Simulation summary

NiCuAl₃ (space group P3m1) was studied in r2SCAN meta-GGA, where its cell length a equals 4.064 Å and its c equals 4.883 Å.
A Rh-for-Cu substitution in alpha-CuGaO₂ (dopant: Rh, 14.3%) was studied in r2SCAN meta-GGA, where its cell length a equals 2.959 Å, its c equals 17.32 Å, its mean dopant-site bond length (CN = 2) equals 2.021 Å and its atomic volume change ΔΩ/Ω_0 equals 0.537 %.
Hf₂ZrNbN₄ (space group P4/mmm) was studied in r2SCAN meta-GGA, where its cell length a equals 4.506 Å and its c equals 4.509 Å.
Within r2SCAN meta-GGA, AgSbS₂ (space group P1̄) is found to have a cell length a of 4.630 Å, a unit cell dimension b of 6.803 Å and a c of 13.27 Å.
A Sb-for-Mo substitution in SrMoF₆ (space group R3̄) (sublattice concentration 1/4) was studied in r2SCAN meta-GGA, where its cell length a equals 6.151 Å, its c equals 15.11 Å, its mean dopant-site bond length (CN = 6) equals 2.032 Å and its atomic volume change ΔΩ/Ω_0 equals -0.825 %.
Within DFT (PBEsol), a thin film exposing the (110) face of CuAl₅ (roughly 9 Å in thickness, corresponding to a {111} face of the cubic parent) is found to have a cell length a of 4.765 Å, a unit cell dimension b of 8.538 Å, an average nearest-neighbor distance of 2.684 Å and a separation of the outermost nuclei along the surface normal of 6.783 Å.
Within r2SCAN meta-GGA, MgLa₄Zn₃ (space group Pmmm) is found to have a cell length a of 3.815 Å, a unit cell dimension b of 5.376 Å and a c of 10.74 Å.
Within DFT (PBEsol), CdHgZnSe3 (space group P1) is found to have a cell length a of 4.190 Å, a unit cell dimension b of 6.883 Å and a c of 11.18 Å.
A Br-for-S substitution in Sc₂InS (space group R3̄m) (sublattice concentration 1/7) was studied in r2SCAN meta-GGA, where its cell length a equals 3.585 Å, its c equals 22.75 Å, its mean dopant-site bond length (CN = 6) equals 2.714 Å and its atomic volume change ΔΩ/Ω_0 equals 1.056 %.
A Li-for-Au substitution (9-fold site) in BaAu₃Si (space group I4mm) (sublattice concentration 1/15) was studied in r2SCAN meta-GGA, where its cell length a equals 4.655 Å, its c equals 10.56 Å, its average nearest-neighbor distance at the doped site equals 2.771 Å and its atomic volume change ΔΩ/Ω_0 equals 1.142 %.
Within r2SCAN meta-GGA, VPd₂NiGe₂ (space group P4̄m2) is found to have a cell length a of 3.625 Å and a c of 6.622 Å.
La₅GaTe₈ (space group I4̄) was studied in r2SCAN meta-GGA, where its cell length a equals 9.717 Å and its c equals 9.735 Å.
Within r2SCAN meta-GGA, a B-for-Si substitution in eulytite (Bi₄Si₃O₁₂) (sublattice concentration 1/6) is found to have a cell length a of 10.21 Å, a mean dopant-site bond length (CN = 4) of 1.489 Å and an atomic volume change ΔΩ/Ω_0 of -2.771 %.
Within r2SCAN meta-GGA, LaRhSi₃ (space group I4mm) is found to have a cell length a of 4.272 Å and a c of 9.857 Å. As measured, it has a = 4.269, c = 9.829 Å (BaNiSn3 type, powder x-ray diffraction).
A Sc-for-Mo substitution (5-fold site) in TlMo₂O₂Cl₇ (space group P1̄) (sublattice concentration 1/8) was studied in DFT (PBEsol), where its cell length a equals 7.014 Å, its unit cell dimension b equals 9.202 Å, its c equals 9.839 Å, its average nearest-neighbor distance at the doped site equals 1.768 Å and its atomic volume change ΔΩ/Ω_0 equals 0.079 %.
A Sn-for-Al substitution (next to 4 Al and 8 Pt) in Pt₄CuAl₃ (space group C2/m) (sublattice concentration 1/12) was studied in r2SCAN meta-GGA, where its cell length a equals 5.671 Å, its unit cell dimension b equals 5.670 Å, its c equals 7.653 Å, its mean dopant-site bond length (CN = 12) equals 2.776 Å and its atomic volume change ΔΩ/Ω_0 equals 1.752 %.
Sb substituting for P in MgPt5P (space group P4/mmm) (1 in 4) was studied in r2SCAN meta-GGA, where its cell length a equals 3.941 Å, its c equals 7.062 Å, its mean dopant-site bond length (CN = 8) equals 2.578 Å and its atomic volume change ΔΩ/Ω_0 equals 3.142 %.
A thin film exposing the (001) face of Al (~12 Å thick) was studied in DFT (PBEsol), where its cell length a equals 2.841 Å, its average nearest-neighbor distance equals 2.830 Å and its separation of the outermost nuclei along the surface normal equals 9.988 Å.
Within r2SCAN meta-GGA, a Ta-for-Nb substitution in Ba₂FeNbO₆ (space group Fm3̄m) (sublattice concentration 1/4) (remark: not the ground state) is found to have a cell length a of 8.115 Å, a mean dopant-site bond length (CN = 6) of 2.001 Å and an atomic volume change ΔΩ/Ω_0 of 0.045 %.
Ge substituting for B in BaB2VO6 (space group R-3) (1 in 8) was studied in r2SCAN meta-GGA, where its cell length a equals 4.988 Å, its c equals 17.15 Å, its mean dopant-site bond length (CN = 3) equals 1.777 Å and its atomic volume change ΔΩ/Ω_0 equals 4.529 %.
Within r2SCAN meta-GGA, ScNi₂P₂ (space group P3̄m1) is found to have a cell length a of 3.705 Å and a c of 6.026 Å.
Within r2SCAN meta-GGA, ZrCo₃Si₂ (space group C2/m) is found to have a cell length a of 14.75 Å, a unit cell dimension b of 3.647 Å and a c of 8.942 Å.
Within r2SCAN+D3(BJ), a Pd-for-Sb substitution (site 2 of 3) in SbTe (space group P3̄m1) (sublattice concentration 1/24) is found to have a cell length a of 4.267 Å, a c of 24.02 Å, a mean dopant-site bond length (CN = 6) of 2.855 Å and an atomic volume change ΔΩ/Ω_0 of -2.228 %.
Within r2SCAN meta-GGA, Sr2GaTaO6 (space group Fm-3m) is found to have a cell length a of 7.893 Å.